crystal & system & method & remark & result \\
\hline
germanium (100)-(2×1) surface passivated with one OH and one H per dimer, OH groups in a line on one side of the dimer row & reaction O-H* + Hf(NEtMe)4 → O-Hf(NEtMe)3* + HNEtMe (first ligand exchange), 1.28 nm² simulation cell & r2SCAN+rVV10 & - & zero-point vibrational energy (ZPVE) correction to the reaction energy between separated reactants and separated products 0.06 eV \\
short-circuited CoSi$_{2}$(001)/Hf$_{0.5}$Zr$_{0.5}$O$_{2}$(001)/CoSi$_{2}$(001) capacitor with a ferroelectric Pca2_1 film and Si-terminated electrodes & 8 cation planes thick, ordered alloy, fluorite-type CoSi2 strained to fit the film, abrupt single-domain model, polarization counted from cubic fluorite, with 1 O removed for each outermost cation at its top interface & r2SCAN+rVV10 & not checked against measurements; the electrode is strained by up to 5.1%; such voltages were far off in lab checks, mostly with the wrong sign & built-in potential difference at zero D field (electron SBH, top minus bottom) -0.51 V \\
Ge–Si bond oxidation in Ge(GeH$_{3}$)(SiH$_{3}$)(OH)-SiH$_{3}$ (SiGe cluster model) by aqueous H$_{2}$O$_{2}$ & 3 additional explicit water molecules, 1 M etchant, stepwise oxidation & ωB97M-V/C-PCM//B3LYP-D4 & this method missed its lab check; ωB97M-V's barriers for Ge and SiGe are far above those from measured etch rates & effective activation Gibbs energy at 25 °C (maximum rise above the lowest preceding minimum, reactants included) 83.5 kJ mol⁻¹; log₁₀(k$_{TST}$/s⁻¹) per bond (25 °C, [etchant] = 1 M) -1.8 \\
Si(100)-(2×1), with one H on each dimer atom & reaction [C4H10O3P]* + Ru(tmm)(CO)3 → [C4H10O3P]Ru(tmm)(CO)2* + CO (Ru(tmm)(CO)3 = tricarbonyl(trimethylenemethane)ruthenium) at a full inhibitor layer of butylphosphonic acid (bound by BuPO3H2 + H* → PC4H10O3* + H2; 5.1 per nm²), less one molecule per cell,, 1.18 nm² cell & optB88-vdW//r2SCAN+rVV10 & not checked against measurements & E(adsorbed products) − E(separated reactants) 1.51 eV; reaction energy from the separated reactants to the separated products 1.25 eV \\